Simulation summary

At the r2SCAN+rVV10 level, SnC$_{5}$ONH$_{4}$SCl in P$\bar{1}$ shows a m$_{e}$* at 3° from [01$\bar{1}$] of 3.0 m_e, a m$_{e}$* (17° from [100]) of 5.5 m_e and a m$_{e}$* at 7° from [1$\bar{1}$$\bar{1}$] of 12 m_e. At the HSE06 level, Rb2Cu3CoF12 in C2/m shows a calculated minimum vertical gap between the valence and conduction bands of 0.13 eV.